## gas-phase adduct of MoOCl$_3$F with HF preceding protonolysis to MoOCl$_2$F$_2$ and HCl, singlet
r2SCAN-D4//ωB97X-D3(BJ) results
remark: not checked against measurements
H − H(separated reactants) at 298 K: -29.8 kJ mol⁻¹

## intermediate of the gas-phase silylation Rh(MeCp)(chd) + SiH4 → Rh(SiH3)(chd) + MeCpH, singlet, whose only reacting bonds are the old Rh-C and the new Rh-Si, off the path; MeCpH: 1-methylcyclopentadiene, chd: 1,3-cyclohexadiene
r2SCAN-D4//ωB97X-D3(BJ) results
remark: not checked against measurements
H − H(separated reactants) at 298 K: -24.3 kJ mol⁻¹

## complex of Zr(CH$_3$)Cl$_3$ with Ga(CH$_3$)$_2$Cl formed when ZrCl$_4$ and Ga(CH$_3$)$_3$ exchange ligands in the gas phase, singlet
r2SCAN-D4//ωB97X-D3(BJ) results
remark: not checked against measurements
H − H(separated reactants) at 298 K: -46.6 kJ mol⁻¹

## complex of In(CH$_3$)$_2$Cl with Ti(CH$_3$)Cl$_3$ formed when In(CH$_3$)$_3$ and TiCl$_4$ exchange ligands in the gas phase, singlet
ωB97M-V//ωB97X-D3(BJ) results
remark: not checked against measurements
H − H(separated reactants) at 298 K: -77.1 kJ mol⁻¹

## pre-reaction complex of the gas-phase protolysis PtCl2(CO)2 + CH3CH2OH → Pt(CH3CH2O)Cl(CO)2 + HCl, singlet
r2SCAN-D4//ωB97X-D3(BJ) results
remark: not checked against measurements
H − H(separated reactants) at 298 K: -25.3 kJ mol⁻¹

## reactant complex of the gas-phase protolysis TiCpCl3 + N2H4 → Ti(NH2NH)Cl3 + CpH, singlet
r2SCAN-D4//ωB97X-D3(BJ) results
remark: not checked against measurements
H − H(separated reactants) at 298 K: -49.8 kJ mol⁻¹

## the product complex of the gas-phase ligand exchange ZnCl2 + Al(N(CH3)2)3 → Zn(N(CH3)2)Cl + Al(N(CH3)2)2Cl, singlet
r2SCAN-D4//ωB97X-D3(BJ) results
remark: not checked against measurements
H − H(separated reactants) at 298 K: -197.1 kJ mol⁻¹

## the product complex of the gas-phase ligand exchange WH2F4 + BH3 → WH3F3 + BH2F, singlet
PBE0-D3(BJ)//ωB97X-D3(BJ) results
remark: not checked against measurements
H − H(separated reactants) at 298 K: -136.4 kJ mol⁻¹

## gas-phase adduct of WO(NH$_2$)$_2$F$_2$ with NH$_3$ preceding protonolysis to WO(NH$_2$)$_3$F and HF, singlet
PBE0-D3(BJ)//ωB97X-D3(BJ) results
remark: not checked against measurements
H − H(separated reactants) at 298 K: -71.4 kJ mol⁻¹

## gas-phase adduct of NbCl$_4$F with HF preceding protonolysis to NbCl$_3$F$_2$ and HCl, singlet
PW6B95-D3(BJ)//ωB97X-D3(BJ) results
remark: not checked against measurements
H − H(separated reactants) at 298 K: -24.2 kJ mol⁻¹

## the reactant complex of the gas-phase protolysis WO2Cl2 + H2O2 → WO2(OOH)Cl + HCl, singlet
ωB97M-V//ωB97X-D3(BJ) results
remark: not checked against measurements
H − H(separated reactants) at 298 K: -45.2 kJ mol⁻¹

## reactant complex of the gas-phase abstraction Rh(MeCp)(chd) + O → Rh(cyclo[C(CH2)CHCHCHCH])(chd) + OH, triplet; chd: 1,3-cyclohexadiene
PBE0-D3(BJ)//ωB97X-D3(BJ) results
remark: not checked against measurements
H − H(separated reactants) at 298 K: -182.7 kJ mol⁻¹

## reactant complex of the gas-phase ligand exchange PtH(CH3)2Cp + BH3 → PtH2(CH3)Cp + BH2CH3, singlet
PW6B95-D3(BJ)//ωB97X-D3(BJ) results
remark: not checked against measurements
H − H(separated reactants) at 298 K: -46.0 kJ mol⁻¹

## reactant complex of the gas-phase protolysis Ru(Me-amd)2(CO)2 + CH3CH(CH3)OH → Ru(CH3CH(CH3)O)(Me-amd)(CO)2 + HMe-amd, singlet; HMe-amd: N,N'-dimethylacetamidine, Me-amd: N,N'-dimethylacetamidinate
ωB97M-V//ωB97X-D3(BJ) results
remark: not checked against measurements
H − H(separated reactants) at 298 K: -32.6 kJ mol⁻¹

## product complex of the gas-phase protolysis NbCp(CO)4 + N2H4 → Nb(NH2NH)(CO)4 + CpH, singlet
PW6B95-D3(BJ)//ωB97X-D3(BJ) results
remark: not checked against measurements
H − H(separated reactants) at 298 K: 125.0 kJ mol⁻¹

## an intermediate of the gas-phase reaction CoCp(CO)2 + SiF(OSiH3)3 → CoF(CO)2 + Si(OSiH3)3(cyclo[CHCHCHCHCH]), singlet, with both the old and the new bonds; second reactant: a molecular model of a fluoride; surface modeled: silica
PW6B95-D3(BJ)//ωB97X-D3(BJ) results
remark: not checked against measurements
H − H(separated reactants) at 298 K: 197.9 kJ mol⁻¹

## reactant complex of the gas-phase oxidative addition Ru(cod)(CO)2 + H2O → RuH(cod)(OH)(CO)2, singlet; cod: 1,5-cyclooctadiene
ωB97M-V//ωB97X-D3(BJ) results
remark: not checked against measurements
H − H(separated reactants) at 298 K: -33.2 kJ mol⁻¹

## intermediate of the gas-phase reaction CoCp2 + Si(OCH3)(OSiH3)3 → Co(CH3O)Cp + Si(OSiH3)3(cyclo[CHCHCHCHCH]), doublet, with both the old and the new bonds; second reactant: a molecular model of a methoxy group; surface modeled: silica
PW6B95-D3(BJ)//ωB97X-D3(BJ) results
remark: not checked against measurements
H − H(separated reactants) at 298 K: 130.5 kJ mol⁻¹

## intermediate along the protonolysis pathway RhClF5(g) + HCl(g) → RhCl2F4(g) + HF(g), quartet, whose only reacting bonds are the old Rh-F and the new H-F, off the path
ωB97M-V//ωB97X-D3(BJ) results
remark: not checked against measurements
H − H(separated reactants) at 298 K: -113.3 kJ mol⁻¹

## an intermediate of the gas-phase ligand exchange WO2Cl2 + In(CH3)3 → WO2(CH3)Cl + In(CH3)2Cl, singlet, whose only reacting bonds are the old W-Cl and the new W-C
PBE0-D3(BJ)//ωB97X-D3(BJ) results
remark: not checked against measurements
H − H(separated reactants) at 298 K: -33.1 kJ mol⁻¹

## reactant complex of the gas-phase abstraction Pt(CH3)2(cod) + NH2 → Pt(cyclo[CH2CH2CHCHCH2CHCHCH])(CH3)2 + NH3, doublet; cod: 1,5-cyclooctadiene
PBE0-D3(BJ)//ωB97X-D3(BJ) results
remark: not checked against measurements
H − H(separated reactants) at 298 K: -34.0 kJ mol⁻¹

## the reactant complex of the gas-phase abstraction Ti(CH3)2Cp2 + O → Ti(CH2)(CH3)Cp2 + OH, triplet
PBE0-D3(BJ)//ωB97X-D3(BJ) results
remark: not checked against measurements
H − H(separated reactants) at 298 K: -7.2 kJ mol⁻¹

## product complex of the gas-phase ligand exchange Sb(N(CH3)2)3 + Si2H6 → SbH(N(CH3)2)2 + CH3N(CH3)SiH2SiH3, singlet
PBE0-D3(BJ)//ωB97X-D3(BJ) results
remark: not checked against measurements
H − H(separated reactants) at 298 K: -57.0 kJ mol⁻¹

## the reactant complex of the gas-phase abstraction Al(CH3CH(CH3)O)(CH3)2 + Br → Al(CH3CH(CH2)O)(CH3)2 + HBr, doublet
ωB97M-V//ωB97X-D3(BJ) results
remark: not checked against measurements
H − H(separated reactants) at 298 K: -114.9 kJ mol⁻¹